Formula	Space group	Case	Functional	Result
BiGaSe<sub>2</sub>Te	P3m1, no. 156	+0.8% equibiaxial strain in (0001)	DFT-r2SCAN	density of states within about 0.2 eV of the Fermi level 0.054 states/eV per atom
Fe2PtPd	Pmmm	-	N12	density of states within about 0.2 eV of the Fermi level 0.643 states/eV per atom; mean Fermi velocity 4.291 10⁵ m/s; spin polarisation near the Fermi level -50.60 %; largest spin moment on one atom 2.770 μB